First-principles data

formula	space group	functional	remark	result
(010) CuSi2N3 surface	Cc, #9	r2SCAN meta-GGA	-	surface energy 2.10 J m-2
Ba2CuO3	Immm, #71	r2SCAN+rVV10	-	max. atomic moment 0.41 μ_B; Js 0.00 T; E(lowest non-FM order) − E(FM) -50 meV per magnetic atom
NaCo4As12	Im-3, #204	r2SCAN meta-GGA	-	D_calc 6.81 g cm⁻³; cohesive energy per atom 3.50 eV per atom; total density of states (TDOS) at EF 0.322 per eV per atom
Mo2O3	Ia-3, #206	r2SCAN+U	-	D_calc 6.41 g cm⁻³; energy above the convex hull of competing phases 86 meV per atom
CaMn2Si4O12	P-1, #2	r2SCAN+U+rVV10	-	D_calc 3.29 g cm⁻³; energy above the convex hull of competing phases 70 meV per atom
(11-21) Na3PtAu2Sn3 surface	P-62m, #189	r2SCAN meta-GGA	-	surface energy 0.59 J m-2
Pa4SeS	P4/nmm	r2SCAN+D4	the magnetic order is undecided	max. atomic moment 0.34 μ_B; Js 0.00 T; abs(P(EF)) 0.00 %; E(lowest non-FM order) − E(FM) -1 meV per magnetic atom
Ta3Se7	P-3	r2SCAN+rVV10	-	D_calc 7.63 g cm⁻³; energy above the convex hull of competing phases 37 meV per atom; cohesive energy per atom 5.22 eV per atom